Calculated properties

Ba2Rh3IrGe4 (space group P-4m2), (001) surface, ending in half a plane of Ba over Ge and 2 Rh by r2SCAN → vacuum work function 1.4 eV
orthorhombic ZrSe₃ (zirconium triselenide) (space group Cmcm), (110)-oriented surface, Se-terminated, with Zr beneath by r²SCAN+rVV10 → γ_surf 0.4 J m⁻²
La6P2Te3S (space group C2/m), (001) surface, ending in half a plane of S over La by r²SCAN+rVV10 → vacuum work function 3.3 eV
cubic Br₃CLiN₂Sr₂ (space group Fd3̄m), V_N center by HSE06 → E(0/+) - E_VBM 4.29 eV, E_CBM - E(0/+) 0.93 eV, E(−/0) - E_VBM 4.62 eV, E_CBM - E(−/0) 0.60 eV, E(2−/−) - E_VBM 5.04 eV, E_CBM - E(2−/−) 0.18 eV
PaOIBr (space group R3m) by r²SCAN+rVV10 → minimum protactinium–oxygen bond distance d_min 2.23 Å, minimum oxygen–bromine bond distance d_min 3.09 Å, minimum protactinium–iodine bond distance d_min 3.26 Å
orthorhombic Br₄Li₂Mg (space group Cmmm), Na_Mg center by r²SCAN with HSE06 band edges (remark: further charges may be stable) → E(−/0) - E_VBM 1.33 eV, E_CBM - E(−/0) 4.47 eV
orthorhombic Fe₂S₂Tl (space group Cmcm), (011)-oriented surface, S-terminated, with S and Tl₂Fe₄ beneath by r2SCAN → outward displacement of the outermost S atoms relative to the slab centre 0.30 Å
hexagonal KNbS₂ (space group P6₃/mmc), small electron polaron by r2SCAN (remark: no self-trapped carrier was found) → stabilisation energy of the self-trapped state 0.00 eV